First-principles data

rock-salt ZnO in Fm-3m, +4.5% biaxial strain in the (001) plane by PET-OMAD-S (machine-learned potential) => energy relative to the unstrained structure 19.92 meV per atom, half-trace of the in-plane stress tensor (compression negative) 6.665 GPa